Calculated properties

r²SCAN predicts that an O atom (bonded to 1 In and 3 Zn at 2.05 to 2.11 Å) in a-InGaZnO4 (cooling rate 270 K/ps) (defect-free, quenched sample 7) (remark: such values missed their lab check; a learned potential made the glass) has a nuclear quadrupole coupling constant C_Q of ¹⁷O of -3.90 MHz and an electric-field-gradient (EFG) asymmetry η of 0.75.